r2SCAN+rVV10 predicts that the (31-3) surface plane of ordered Cd0.5Zn0.5Te [No. 8] (CdZnTe2 termination above CdZnTe2, from the bulk band edges) has an ionization energy of 5.38 eV.
r2SCAN+rVV10 gives the (110) surface plane of ordered In0.75Al0.25Sb [No. 215] (InAlSb2 termination above In2Sb2, from the bulk band edges) an ionization energy of 4.86 eV.
r2SCAN+rVV10 gives the (110) surface of Cd4Te2SeS [I-42m] (ending in Cd2Te2 over Cd2SeS, from the bulk band edges) an ionization energy of 5.80 eV.
HSE06 gives the (110) surface plane of Cu3PSe4 [No. 121] (Se termination above 2 Cu, from the bulk band edges) an ionization energy of 6.06 eV.
r2SCAN+rVV10 gives the (100) surface of AgAl5Se8 [P-42m] (ending in half a plane of AgAl2 over 2 Se, from the bulk band edges) an ionization energy of 6.00 eV.
HSE06 gives the (11-20) surface plane of wurtzite BP (BP termination above BP, from the bulk band edges) an ionization energy of 5.28 eV.
HSE06 predicts that the (10-10) surface plane of wurtzite CuI (CuI termination above CuI, from the bulk band edges) has an ionization energy of 5.56 eV. In experiments on CuI (F-43m), the ionisation energy is 6 eV (photoemission threshold).
r2SCAN+U predicts that the (110) surface plane of CrGeWO6 [No. 102] (3 O termination above Cr2Ge2W2O6, from the bulk band edges) has an ionization energy of 6.91 eV.
r2SCAN gives the (010) surface of BaB2S4 [Cc] (ending in S over Ba, from the bulk band edges) an ionization energy of 5.76 eV.
r2SCAN predicts that the (10-11) surface of Li8PtO6 [R-3] (ending in Li over O, from the bulk band edges) has an ionization energy of 3.82 eV.
r2SCAN gives the (11-20) surface plane of AuSiP [No. 160] (AuSiP termination above AuSiP, from the bulk band edges) an ionization energy of 5.89 eV.
HSE06 predicts that the (10-14) surface plane of rhombohedral NaAsF6 (F termination above F, from the bulk band edges) has an ionization energy of 11.71 eV.
HSE06 gives the (100) surface plane of Ta2NiMg2O8 [No. 15] (half a layer of Ni termination above O, from the bulk band edges) an ionization energy of 6.80 eV.
HSE06 predicts that the (011) surface plane of TlCs [No. 70] (Cs termination above Cs and Cs, from the bulk band edges) has an ionization energy of 1.93 eV.
HSE06 predicts that the (111) surface plane of In3Ru [No. 136] (2 In termination above Ru, from the bulk band edges) has an ionization energy of 4.28 eV.
r2SCAN+rVV10 predicts that the (101) surface of Ba8Sb4H2O [I4/mmm] (ending in Ba over Sb, Ba and H, from the bulk band edges) has an ionization energy of 2.61 eV.
r2SCAN+rVV10 gives the (10-14) surface plane of SnSb2Te4 [No. 166] (Te termination above Sb, from the bulk band edges) an ionization energy of 4.57 eV.
HSE06 predicts that the (010) surface plane of C10H12CdN4O4 [No. 2] (H termination above C, 2 H and C, from the bulk band edges) has an ionization energy of 6.17 eV.
r2SCAN+rVV10 gives the (20-1) surface plane of AsTeSe [No. 12] (Se termination above Te, from the bulk band edges) an ionization energy of 4.62 eV.
r2SCAN gives the (100) surface of GaO [P41212] (ending in GaO over Ga, from the bulk band edges) an ionization energy of 6.89 eV.
HSE06 gives the (11-1) surface of AgAlSeS [Cc] (ending in Se over Al, from the bulk band edges) an ionization energy of 6.65 eV.
r2SCAN+rVV10 gives the (210) surface of Cd8Te7Se [F-43m] (ending in Cd (out of 3 Cd) over Cd, from the bulk band edges) an ionization energy of 5.63 eV.
r2SCAN gives the (100) surface plane of HfRu2Si [No. 225] (half a layer of Ru termination above HfSi, from the bulk band edges) an ionization energy of 3.24 eV.
HSE06 gives the (001) surface plane of BeSe [No. 136] (BeSe termination above BeSe, from the bulk band edges) an ionization energy of 6.31 eV.
r2SCAN gives the (110) surface plane of AlMg2AgS4 [No. 121] (AgAlS2 termination above S, from the bulk band edges) an ionization energy of 6.45 eV.
r2SCAN predicts that the (001) surface plane of orthorhombic AlGdO3 (2 O termination above O, from the bulk band edges) has an ionization energy of 6.75 eV.
HSE06 gives the (0001) surface of corundum-type Mg4Ta2O9 [P-3c1] (ending in Mg over 3 O, from the bulk band edges) an ionization energy of 6.49 eV.
r2SCAN+U gives the (11-20) surface plane of NiBa2TeO6 [No. 166] (2 O termination above Ba2NiTeO2, from the bulk band edges) an ionization energy of 6.41 eV.
r2SCAN+rVV10 predicts that the (010) surface plane of meyerhofferite (CaB3O3(OH)5·H2O) (H termination above O2H, from the bulk band edges) has an ionization energy of 7.32 eV.
r2SCAN predicts that the (001) surface plane of V2CaBaO7 [No. 62] (O termination above O and O, from the bulk band edges) has an ionization energy of 7.74 eV.
HSE06 gives the (001) surface plane of C3H4KN7O [No. 4] (H termination above HNO, from the bulk band edges) an ionization energy of 7.08 eV.
r2SCAN+rVV10 gives the (0001) surface plane of rhombohedral SbI3 (3 I termination above 2 Sb, from the bulk band edges) an ionization energy of 6.16 eV.